Calculations on V_O with 2 added H near the a-HfO2/a-InGa3Zn2O8 interface (a-InGa3Zn2O8 side of interface 1, d = 1.4 Å) with DFT-HSE06 (remark: one site in one model; includes a wider rearrangement of the stack; a lower structure may be missing; the passivant doesn't stay bonded at the defect; not checked against measurements) yield a binding energy (positive if bound) relative to 2 separate atoms of interstitial H 4.9 Å into the amorphous InGa3Zn2O8 (Fermi level at the VBM of amorphous InGa3Zn2O8) of -0.58 eV, a binding energy (positive if bound) relative to 2 separate atoms of interstitial H 4.9 Å into the amorphous InGa3Zn2O8 (Fermi level at mid-gap of amorphous InGa3Zn2O8) of -0.58 eV and a binding energy (positive if bound) relative to 2 separate atoms of interstitial H 4.9 Å into the amorphous InGa3Zn2O8 (Fermi level at the CBM of amorphous InGa3Zn2O8) of -0.58 eV.

With HSE06 on r²SCAN geometries, we obtain for cleavage on the (111) plane of LiF (Fm-3m) (with a stepped cut in a cell of 5.64 × 5.64 Å at 60°) (remark: not checked against measurements; a lower structure may be missing; may depend on the slab's thickness) a relaxed work of separation (both faces together, for the lowest structure found in r2SCAN) of 1.554 J/m².

With DFT-r2SCAN, we obtain for Al3Sc (Pm-3m) (L12 structure, in shear on (111) along [-1-12], other stresses relaxed) (remark: past the first instability in r2SCAN) a true shear stress (at 21% shear strain) of 11.3 GPa, a true shear stress (at 24.5% shear strain) of 12.1 GPa, a true shear stress (at 28% shear strain) of 12.6 GPa, a true shear stress (at 31.5% shear strain) of 12.8 GPa and a true shear stress (at 35% shear strain) of 12.4 GPa.

Calculations on Rh(hfac)(CO)2 adsorbed on Rh(211) precovered with 5.6 CO per nm² (1.78 nm² cell, hfac: hexafluoroacetylacetonate) with rev-vdW-DF2 yield a shortest bond from adsorbate Rh to surface Rh of 2.64 Å, a shortest bond from adsorbate C to surface Rh of 1.91 Å, a longest Rh-C bond length within the adsorbate of 2.10 Å, a longest C-O bond length within the adsorbate of 1.33 Å, a longest Rh-O bond length within the adsorbate of 2.20 Å and a longest C-C bond length within the adsorbate of 1.54 Å.